First-principles data

r2SCAN run on Bi2LaNaO6 in R3 (remark: without LO-TO splitting) finished: top zone-centre optical mode = 532 cm-1
WC run on KBa2BiO5 in Immm finished: calculated minimum direct band gap = 1.555 eV
r2SCAN run on InAl4SbAs4 in Imm2 finished: maximum distance from As to its first-shell neighbors = 2.624 angstrom
r2SCAN run on LiSmS2 in R-3m finished: volume = 21.5 Å^3/atom
HISS+SOC run on YLaCN2O2 in P3m1 finished: K0 = 121 GPa
r2SCAN run on ordered Mg0.4Cd0.6Se0.2Te0.8 in R3m, biaxial ε∥ = +1.6%, (10-10) plane finished: volume = 33.8 Å^3/atom
PBEsol run on CaSb2S3O in Cm finished: average distance from the Sb site to its 6 nearest neighbors = 2.722 angstrom
r2SCAN run on BiCoS in Pmn2_1 finished: calculated density = 9.110 g/cm³, average nearest-neighbor distance = 2.375 angstrom, a-axis lattice constant = 3.689 angstrom, b lattice parameter = 4.979 angstrom, lattice constant c = 5.955 angstrom, average distance from the S site to its 3 nearest neighbors = 2.333 angstrom
PET-OMat-S (machine-learned potential) run on TiSiS4 in I41/amd finished: volume = 19.7 Å^3/atom
r2SCAN run on HfTiSn in I4mm finished: bulk resistivity at room temperature = 62.4 μΩ-cm
PBEsol run on AuPtW in I4mm, using the WPtNi cell parameters (remark: doubtful) finished: ħω_p,c = 5.532 eV
HSEsol run on BaAg3Sn in Fmm2 finished: N(E) within ~0.4 eV of EF = 0.328 states/eV per atom